Computed values

vdW-DF3-opt2 run on Sc2Cl3 (C2/m) finished: density = 2.98 g/cm³, energy above competing phases = -8 meV/atom
DFT-r2SCAN run on SrAg2Ga (Pnma) finished: density = 6.85 g/cm³, energy above competing phases = 49 meV/atom, cohesive energy = 2.90 eV/atom, states at Fermi level = 0.32 per eV per atom
DFT-r2SCAN run on monoclinic Cu2ZrSeS2 (C2/m, #12) finished: density = 4.96 g/cm³, energy above competing phases = 2 meV/atom, cohesive energy = 4.63 eV/atom
DFT-r2SCAN run on tetragonal ScMoN (P4/nmm, #129) finished: density = 6.52 g/cm³, cohesive energy = 6.12 eV/atom, states at Fermi level = 0.299 per eV per atom
DFT-r2SCAN run on BaLaInO4 (Pca21) finished: density = 6.58 g/cm³, energy above competing phases = 35 meV/atom, cohesive energy = 5.60 eV/atom
DFT-r2SCAN run on rhombohedral Li24RuNb7O32 (R3m, #160) finished: density = 4.03 g/cm³, energy above competing phases = 2 meV/atom, cohesive energy = 5.34 eV/atom
DFT-r2SCAN run on Hf3SiO8 (I-42m) finished: density = 9.10 g/cm³, energy above competing phases = 60 meV/atom, cohesive energy = 7.46 eV/atom
r²SCAN+rVV10 run on monoclinic Mg2HgSe3 (Cc, #9) finished: density = 4.99 g/cm³, energy above competing phases = 33 meV/atom, cohesive energy = 3.11 eV/atom
DFT-r2SCAN run on tetragonal MgTa2Ru3 (P4/mmm, #123) finished: density = 12.23 g/cm³, energy above competing phases = -24 meV/atom, cohesive energy = 6.56 eV/atom, states at Fermi level = 0.17 per eV per atom
r²SCAN+D4 run on orthorhombic (HNO3)(XeF2) (Pnma, #62) finished: density = 3.33 g/cm³, energy above competing phases = 142 meV/atom
DFT-r2SCAN run on tetragonal TmCu2Ge2 (I4/mmm, #139) finished: density = 8.99 g/cm³, energy above competing phases = -14 meV/atom, states at Fermi level = 0.19 per eV per atom
DFT-r2SCAN run on Sr2Pd3As3 (Immm) finished: density = 7.06 g/cm³, energy above competing phases = -7 meV/atom, cohesive energy = 4.01 eV/atom, states at Fermi level = 0.30 per eV per atom